Calculated properties

formula  case  method  remark  result
bare W(110)  Mo(CO)6 adsorbed on a full inhibitor layer of trichloro(propyl)silane (bound by Si(nPr)Cl3 → SiC3H7* + 3 Cl*; 1.3 per nm²), 1.48 nm² cell  transition-state theory on optB88-vdW//r2SCAN+rVV10  not checked against measurements; the adsorbed molecule has taken so much charge that it has all but reacted; the inhibitors move aside, over an unknown barrier; with estimated vibrations  Arrhenius activation energy for molecular desorption (250 °C) 2.69 eV; lg(k_des/s⁻¹), molecular desorption, T = 150 °C -12.5; lg(k_des/s⁻¹), molecular desorption, T = 250 °C -6.4; lg(k_des/s⁻¹), molecular desorption, T = 350 °C -2.2
methylated amorphous SiO2 (a model of SiOCH), with 2.8 Si-CH3 and 1.4 OH per nm²  CF3C2H4SH adsorbed, 1.45 nm² cell  transition-state theory on ωB97M-V//r2SCAN+rVV10  not checked against measurements; one patch of a glass that a learned potential made; the slab may have a lower form  Arrhenius activation energy for molecular desorption (250 °C) 0.63 eV; lg(k_des/s⁻¹), molecular desorption, T = 150 °C 9.8; lg(k_des/s⁻¹), molecular desorption, T = 250 °C 11.3; lg(k_des/s⁻¹), molecular desorption, T = 350 °C 12.2; lg(k_des/s⁻¹), molecular desorption, T = 450 °C 12.9
amorphous Si3N4, surface groups: 4.3 NH2/nm² + 4.3 NH/nm²  RuO4 adsorbed on a full inhibitor layer of methanesulfonic acid (bound by MeSO3H + NH2* → CH3SO3* + NH3; 3.4 per nm²), 1.16 nm² supercell  transition-state theory on optB88-vdW//r2SCAN+rVV10  not checked against measurements; one patch of a glass that a learned potential made; the slab has a lower form; with estimated vibrations  Arrhenius activation energy for molecular desorption (250 °C) 0.50 eV; lg(k_des/s⁻¹), molecular desorption, T = 150 °C 9.4; lg(k_des/s⁻¹), molecular desorption, T = 250 °C 10.6; lg(k_des/s⁻¹), molecular desorption, T = 350 °C 11.3
amorphous HfO2 surface with an OH density of 6.7 nm⁻²  bis(cyclopentadienyl)dimethylhafnium adsorbed on a full inhibitor layer of bis(dimethylamino)dimethylsilane (bound by SiMe2(NMe2)2 + H* → SiC4H12N* + C2H7N; 1.7 per nm²), less one molecule per cell,, 1.19 nm² supercell  transition-state theory on rev-vdW-DF2//r2SCAN+rVV10  not checked against measurements; one patch of a glass that a learned potential made; with estimated vibrations  Arrhenius activation energy for molecular desorption (250 °C) 0.89 eV; lg(k_des/s⁻¹), molecular desorption, T = 150 °C 7.2; lg(k_des/s⁻¹), molecular desorption, T = 250 °C 9.2; lg(k_des/s⁻¹), molecular desorption, T = 350 °C 10.6
amorphous Al2O3 surface with an OH density of 7.2 nm⁻²  CF3C2H4SH adsorbed, 1.11 nm² supercell  transition-state theory on r2SCAN+rVV10  not checked against measurements; one patch of a glass that a learned potential made; the slab has a lower form  Arrhenius activation energy for molecular desorption (250 °C) 0.87 eV; log10 A (s⁻¹), molecular desorption, 250 °C 18.0; lg(k_des/s⁻¹), molecular desorption, T = 150 °C 7.7; lg(k_des/s⁻¹), molecular desorption, T = 250 °C 9.7; lg(k_des/s⁻¹), molecular desorption, T = 350 °C 11.0; lg(k_des/s⁻¹), molecular desorption, T = 450 °C 11.9
clean (0001) surface of ruthenium  tricarbonyl(1,3-cyclohexadiene)ruthenium adsorbed on a full inhibitor layer of acetylacetone (enol) (bound by Hacac → C5H7O2* + ½ H2; 2.5 per nm²), 1.57 nm² supercell  transition-state theory on rev-vdW-DF2//r2SCAN+rVV10  not checked against measurements; with estimated vibrations  Arrhenius activation energy for molecular desorption (250 °C) 0.56 eV; lg(k_des/s⁻¹), molecular desorption, T = 150 °C 11.4; lg(k_des/s⁻¹), molecular desorption, T = 250 °C 12.7